First-principles data

SiO2 (amorphous, 4.1 surface OH per nm²), Zr atom (bonded to 4 N, and to 2 O of the surface) of intact adsorbed Zr(NMe2)4, surface coverage 0.69 nm⁻²
functional: r²SCAN ΔSCF on r²SCAN+rVV10 geometries
remark: not checked against measurements; one small patch, and a learned potential made the glass; the surface is metastable, as it has a lower form; at best metastable, as a reacted form is lower; less sure for a transition metal in a compound
core-level Zr 3d5/2 binding-energy shift (relative to Zr bonded to 4 N in gaseous Zr(NMe2)4): 0.53 eV
initial-state part of the Zr 3d5/2 shift (relative to Zr bonded to 4 N in gaseous Zr(NMe2)4): 1.14 eV
final-state (screening) part of the Zr 3d5/2 shift (relative to Zr bonded to 4 N in gaseous Zr(NMe2)4): -0.61 eV

a-InGaZnO4 (low density, 5.24 g/cc), O atom (neighbours Ga at 1.83 Å (which has 4 O), Zn at 2.03 Å (4 O), Zn at 2.03 Å (4 O), Zn at 2.22 Å (3 O); 2.85 Å from the defect) at interstitial H (charge -1; as H on metal; nearest metals Zn at 1.6 Å, Zn at 2.6 Å, Ga at 2.7 Å, Zn at 3.1 Å and In at 3.1 Å)
functional: LAK on r²SCAN geometries
remark: such values missed their lab check; a learned potential made the glass; usually not the lowest form at this charge
¹⁷O C_Q: 3.03 MHz
EFG asymmetry parameter η: 0.72